Simulation summary

Calculations on Zr substituting for Hf (Zr$_\text{Hf}$) (site 2 of 3) in ordered Hf$_{2.5}$Ti$_{0.5}$CN$_2$ [C2/m] (20% Zr substitution) with DFT-LDA yield a density of states within about 0.4 eV of the Fermi energy of 0.289 states/eV per atom.